DFT results

TaNb3AsP3 [Cm], +1% biaxial strain in the (001) plane by GGA-PBEsol (remark: doubtful) -> density of states within about 0.2 eV of the Fermi level 0.147 states/eV per atom